Calculated properties

BaSn2S3 [P21/m]
functional: r²SCAN+rVV10 shifted to the HSE06 gap
calculated onset above band gap: 0.34 eV
onset of direct absorption at 10 per μm: 2.60 eV
direct absorption at 589 nm: 0.37 per μm
efficiency of an ideal solar cell 0.5 μm thick by direct absorption: 16.1 %

Na2DyTmSe4 [P2/m]
functional: r²SCAN+rVV10 shifted to the HSE06 gap
remark: 4f levels left out
calculated onset above band gap: 0.98 eV
onset of direct absorption at 10 per μm: 3.70 eV
direct absorption at 589 nm: 0.00 per μm
efficiency of an ideal solar cell 0.5 μm thick by direct absorption: 0.9 %

Sr3FeN3 [Cmcm]
functional: r²SCAN shifted to the HSE06 gap
calculated onset above band gap: 0.03 eV
onset of direct absorption at 10 per μm: 1.70 eV
direct absorption at 589 nm: 12 per μm
efficiency of an ideal solar cell 0.5 μm thick by direct absorption: 32.7 %

RbK2US4 [P2/m]
functional: r²SCAN+rVV10 shifted to the HSE06 gap
calculated onset above band gap: 0.49 eV
onset of direct absorption at 10 per μm: 3.31 eV
direct absorption at 589 nm: 0.00 per μm
efficiency of an ideal solar cell 0.5 μm thick by direct absorption: 6.9 %

C10H14N2O3 [P-1]
functional: r²SCAN+rVV10 shifted to the HSE06 gap
calculated onset above band gap: 0.02 eV
onset of direct absorption at 10 per μm: 3.01 eV
direct absorption at 589 nm: 0.00 per μm
efficiency of an ideal solar cell 0.5 μm thick by direct absorption: 5.3 %

Ca2BiInO6 [R-3]
functional: r²SCAN shifted to the HSE06 gap
calculated onset above band gap: 0.31 eV
onset of direct absorption at 10 per μm: 3.19 eV
direct absorption at 589 nm: 0.00 per μm
efficiency of an ideal solar cell 0.5 μm thick by direct absorption: 7.7 %

ZnScMo3O8 [Cc]
functional: r²SCAN+U shifted to the HSE06 gap
calculated onset above band gap: 0.10 eV
onset of direct absorption at 10 per μm: 3.73 eV
direct absorption at 589 nm: 4.4 per μm
efficiency of an ideal solar cell 0.5 μm thick by direct absorption: 25.2 %

LiWMoO3(PO4)2 [Cm]
functional: r²SCAN+U shifted to the HSE06 gap
calculated onset above band gap: 0.23 eV
onset of direct absorption at 10 per μm: 2.75 eV
direct absorption at 589 nm: 0.00 per μm
efficiency of an ideal solar cell 0.5 μm thick by direct absorption: 7.2 %

strontium hafnium sulfide [C2/m]
functional: r²SCAN shifted to the HSE06 gap
calculated onset above band gap: 0.53 eV
onset of direct absorption at 10 per μm: 3.35 eV
direct absorption at 589 nm: 0.29 per μm
efficiency of an ideal solar cell 0.5 μm thick by direct absorption: 13.2 %

CaHfIrO6 [P-31c]
functional: r²SCAN shifted to the HSE06 gap
calculated onset above band gap: 0.10 eV
onset of direct absorption at 10 per μm: 2.29 eV
direct absorption at 589 nm: 1.0 per μm
efficiency of an ideal solar cell 0.5 μm thick by direct absorption: 19.5 %

Cd2RhNpO8 [Cmmm]
functional: r²SCAN shifted to the HSE06 gap
calculated onset above band gap: 0.36 eV
onset of direct absorption at 10 per μm: 2.55 eV
direct absorption at 589 nm: 0.89 per μm
efficiency of an ideal solar cell 0.5 μm thick by direct absorption: 16.4 %

CdAl4P4Se [R3m]
functional: r²SCAN shifted to the HSE06 gap
calculated onset above band gap: 0.92 eV
onset of direct absorption at 10 per μm: 3.75 eV
direct absorption at 589 nm: 0.00 per μm
efficiency of an ideal solar cell 0.5 μm thick by direct absorption: 2.0 %

CuRh2O6 [Pmn21]
functional: r²SCAN shifted to the HSE06 gap
calculated onset above band gap: 0.19 eV
onset of direct absorption at 10 per μm: 0.85 eV
direct absorption at 589 nm: 76 per μm
efficiency of an ideal solar cell 0.5 μm thick by direct absorption: 17.7 %

Y2I2Cl [C2/m]
functional: r²SCAN+rVV10 shifted to the HSE06 gap
calculated onset above band gap: 0.22 eV
onset of direct absorption at 10 per μm: 1.29 eV
direct absorption at 589 nm: 34 per μm
efficiency of an ideal solar cell 0.5 μm thick by direct absorption: 25.6 %

BiCuNiSe3 [P212121]
functional: r²SCAN shifted to the HSE06 gap
calculated onset above band gap: 0.14 eV
onset of direct absorption at 10 per μm: 1.46 eV
direct absorption at 589 nm: 58 per μm
efficiency of an ideal solar cell 0.5 μm thick by direct absorption: 28.2 %

Ra2PoBr2 [P-3m1]
functional: r²SCAN shifted to the HSE06 gap with spin–orbit coupling
calculated onset above band gap: 0.13 eV
onset of direct absorption at 10 per μm: 3.20 eV
direct absorption at 589 nm: 0.00 per μm
efficiency of an ideal solar cell 0.5 μm thick by direct absorption: 9.5 %